Simulation summary

Crystal; Symmetry; Functional; Remark; Result
Mg₅Zn₇Ge₆O₂₄; P1, No. 1; PBEsol+D3(BJ); doubtful: it includes the strain energy of another functional's geometry; heat of formation -1.87 eV/atom
MnCo₂Se₆; C2/m, No. 12; MS-B86bl; -; "average DOS within approximately ±0.2 eV of the Fermi level 0.442 states/eV per atom; DOS spin polarization near EF 1.93 %; maximum spin magnetic moment on a single atom 3.114 μ_B"